Simulation summary

ordered Nb0.5Ta0.5Mo (No. 225) | WC | density of states within about 0.2 eV of the Fermi energy: 0.587 states/eV per atom
NiMg (No. 221), (110) facet, thickness t = 6.4 Å | LDA | density of states within about 0.2 eV of the Fermi energy: 0.499 states/eV per atom
tetrataenite (NiFe) | BLYP | density of states within about 0.2 eV of the Fermi energy: 0.642 states/eV per atom | Fermi-surface average of v_F: 4.500 10⁵ m/s | spin polarization near the Fermi level: -29.99 % | maximum spin magnetic moment on a single atom: 2.497 μ_B; vs measured: Fe0.5Ni0.5 (alloy, Fm-3m): ordered moment = 2.54 μB (single crystal, for Fe, 300 K, disordered, neutron scattering)
CoFe (No. 187) | PBEsol | density of states within about 0.2 eV of the Fermi energy: 1.557 states/eV per atom | Fermi-surface average of v_F: 2.236 10⁵ m/s | spin polarization near the Fermi level: -57.60 % | maximum spin magnetic moment on a single atom: 2.366 μ_B; vs measured: CoFe (CuZn type, Pm-3m): ordered moment = 3 μB (for Fe, ordered state)
fcc indium, (001) facet, thickness t = 11.7 Å | PBE (remark: doubtful) | density of states within about 0.2 eV of the Fermi energy: 0.435 states/eV per atom
rutile vanadium dioxide, (100) facet, thickness t = 6.9 Å | PBE | density of states within about 0.2 eV of the Fermi energy: 0.413 states/eV per atom | spin polarization near the Fermi level: 95.61 % | maximum spin magnetic moment on a single atom: 1.485 μ_B
marcasite-type nickel diantimonide, (010) facet, thickness t = 9.5 Å | r2SCAN | density of states within about 0.2 eV of the Fermi energy: 0.520 states/eV per atom
GeNiSi (F-43m), (110) surface, 7.9 Å film | PBEsol | density of states within about 0.2 eV of the Fermi energy: 0.298 states/eV per atom
Pt3Cd (No. 221), (111) facet, thickness t = 4.6 Å | r2SCAN | density of states within about 0.2 eV of the Fermi energy: 1.043 states/eV per atom
TaMo4 (I4/m), (110) surface, 14.9 Å film | LDA | density of states within about 0.2 eV of the Fermi energy: 0.599 states/eV per atom
niobium monocarbide (NbC), (110) slab, around 13 angstroms thick, outermost niobium swapped out for titanium | PBE | density of states within about 0.2 eV of the Fermi energy: 0.394 states/eV per atom
NdRh2Si2 (No. 139), (100) facet, thickness t = 6.0 Å | PBE | density of states within about 0.2 eV of the Fermi energy: 0.656 states/eV per atom
RbMnTe2 (No. 119), (100) facet, thickness t = 6.5 Å | PBEsol | density of states within about 0.2 eV of the Fermi energy: 0.351 states/eV per atom | spin polarization near the Fermi level: 95.98 % | maximum spin magnetic moment on a single atom: 3.970 μ_B
TaMoN (No. 129), (100) facet, thickness t = 4.6 Å | r2SCAN | density of states within about 0.2 eV of the Fermi energy: 0.604 states/eV per atom
PtNiGeSi (No. 26) | PBE | density of states within about 0.2 eV of the Fermi energy: 0.259 states/eV per atom
silver (Ag) (No. 225), (111) facet, thickness t = 7.2 Å | LDA (remark: doubtful: the differences between the cells may be largely numerical noise or rounding) | density of states within about 0.2 eV of the Fermi energy: 0.310 states/eV per atom